Calculated properties

K2O3Zn2 (P21/c, No. 14), fluorine interstitial by r2SCAN, against HSE06's band edges => defect donor level below the conduction band edge 1.84 eV, acceptor level above the VBM 1.31 eV, ionization energy of the deepest defect level, measured from the nearer band edge 1.31 eV
ordered Cd0.125Zn0.875O (Cm, No. 8), oxygen vacancy by r2SCAN, against HSE06's band edges => defect donor level below the conduction band edge 1.07 eV, ionization energy of the deepest defect level, measured from the nearer band edge 1.07 eV
ordered Mg0.75Cd0.25S (P-43m, No. 215), platinum replacing magnesium by r2SCAN, against HSE06's band edges => defect donor level below the conduction band edge 2.35 eV, acceptor level above the VBM 2.43 eV, ionization energy of the deepest defect level, measured from the nearer band edge 1.42 eV
InS (Pnnm, No. 58), germanium replacing sulfur by r2SCAN, against HSE06's band edges => defect donor level below the conduction band edge 1.35 eV, acceptor level above the VBM 1.14 eV, ionization energy of the deepest defect level, measured from the nearer band edge 1.06 eV
ordered AgInSe1.5S0.5 (C2, No. 5), palladium replacing indium by r2SCAN+rVV10, against HSE06's band edges => defect donor level below the conduction band edge 0.93 eV, acceptor level above the VBM 0.84 eV, ionization energy of the deepest defect level, measured from the nearer band edge 0.33 eV
1T-S2Zr, iron replacing zirconium by r2SCAN+rVV10, against HSE06's band edges => defect donor level below the conduction band edge 1.35 eV, acceptor level above the VBM 0.48 eV, ionization energy of the deepest defect level, measured from the nearer band edge 0.48 eV
ordered Cd0.5Zn0.5SnSb2 (I-4, No. 82), aluminum interstitial by a hydrogen-like model (on r2SCAN+rVV10's band mass) (remark: a hydrogen-like estimate) => defect donor level below the conduction band edge 0.00 eV, ionization energy of the deepest defect level, measured from the nearer band edge 0.00 eV
O16Sn7Ti (Immm, No. 71), gold interstitial by a hydrogen-like model (on r2SCAN's band mass) (remark: a hydrogen-like estimate) => defect donor level below the conduction band edge 0.02 eV
GeO4Sr2 (Pna21, No. 33), hydrogen interstitial by r2SCAN, against HSE06's band edges => defect donor level below the conduction band edge 1.53 eV, ionization energy of the deepest defect level, measured from the nearer band edge 1.53 eV, acceptor level above the VBM 3.94 eV, formation energy of interstitial H⁺ with the Fermi level at the valence band maximum (H2 gas reference) -2.24 eV
Ba3ScBi3 (Cmce), Cr on Sc's site by r2SCAN+rVV10, against HSE06's band edges => defect donor level below the conduction band edge 1.11 eV, acceptor level above the VBM 0.39 eV, ionization energy of the deepest defect level, measured from the nearer band edge 0.39 eV
ordered Mg0.25Zn0.75O (Cm, No. 8), gallium replacing zinc by a hydrogen-like model (on r2SCAN's band mass) (remark: a hydrogen-like estimate) => defect donor level below the conduction band edge 0.05 eV, ionization energy of the deepest defect level, measured from the nearer band edge 0.05 eV
ordered GaSb0.25As0.75 (P-43m, No. 215), gallium self-interstitial by a hydrogen-like model (on r2SCAN+rVV10's band mass) (remark: a hydrogen-like estimate) => defect donor level below the conduction band edge 0.01 eV, ionization energy of the deepest defect level, measured from the nearer band edge 0.01 eV